DFT results

Calculations on the reaction HCOOH* → CHOH* + O* on Ru(10-15) precovered with 0.6 cymene per nm² (1.69 nm² cell, cymene: p-cymene) with rev-vdW-DF2 (remark: this method missed its lab check on clean surfaces' barriers; the barrier may be far too high, as the path may not begin at the reactant's lowest pose; the search may have missed a lower arrangement of the layer; any barrier to entering the layer is left out) yield a saddle-point energy with respect to the gaseous reactant of -0.48 eV. With optB88-vdW//rev-vdW-DF2, we obtain for the elementary step CH3OH* → CH3* + OH* on the Mo(321) surface precovered by acetylacetonate (1.8 per nm²) (1.67 nm² cell, acac: acetylacetonate) (remark: the same calculation in rev-vdW-DF2 missed its lab check on clean surfaces' barriers; the layer has a lower arrangement that the search missed; the program warned about an electronic state; any barrier to entering the layer is left out) a saddle-point energy with respect to the gaseous reactant of -0.34 eV.